bare, unpassivated NiSi(010) (space group No. 62, Pnma setting, b shortest), surface Ni atom (bonded to 6 Si; 1.4 Å below the surface's top heavy atom; one of 4 alike)
functional: r2SCAN+rVV10
remark: the thin slab distorts; the surface is metastable, as it has a lower form
minimum Ni–Si bond length: 2.30 angstrom
largest bonded Ni–Si distance: 2.50 angstrom